Calculations on tetragonal ordered Y<sub>3</sub>In<sub>0.5</sub>Al<sub>0.5</sub> (P4/mmm) with r2SCAN yield a width of the hyperbolic region of 0.00 eV and a mean imaginary dielectric constant ε₂ due to interband transitions at wavelengths of 800 to 2500 nm of 35.
With r2SCAN, we obtain for tetragonal ordered SrMg<sub>0.2</sub>Zn<sub>0.8</sub> (P4/mmm) a width of the hyperbolic region of 0.00 eV and a mean imaginary dielectric constant ε₂ due to interband transitions at wavelengths of 800 to 2500 nm of 26.
Calculations on CoRh3 (P-6m2) with r2SCAN yield a width of the hyperbolic region of 0.00 eV and a mean imaginary dielectric constant ε₂ due to interband transitions at wavelengths of 800 to 2500 nm of 84.
With r2SCAN+rVV10, we obtain for Sr3LaY3Te8 (R-3m) a width of the hyperbolic region of 0.05 eV and a mean imaginary dielectric constant ε₂ due to interband transitions at wavelengths of 800 to 2500 nm of 0.81.
With r2SCAN, we obtain for tetragonal Ga<sub>3</sub>Pd<sub>4</sub>Sr<sub>2</sub>Ge (P-4m2) a width of the hyperbolic region of 0.00 eV and a mean imaginary dielectric constant ε₂ due to interband transitions at wavelengths of 800 to 2500 nm of 45.
With r2SCAN, we obtain for V5Mo4Pd (P4/mmm) a width of the hyperbolic region of 0.00 eV and a mean imaginary dielectric constant ε₂ due to interband transitions at wavelengths of 800 to 2500 nm of 69.
With r2SCAN, we obtain for tetragonal Al<sub>2</sub>Ir<sub>2</sub>Mg (P4/mbm) a width of the hyperbolic region of 0.00 eV and a mean imaginary dielectric constant ε₂ due to interband transitions at wavelengths of 800 to 2500 nm of 29.
Calculations on Ag2GaSn (P4/mmm) with r2SCAN yield a width of the hyperbolic region of 0.00 eV and a mean imaginary dielectric constant ε₂ due to interband transitions at wavelengths of 800 to 2500 nm of 19.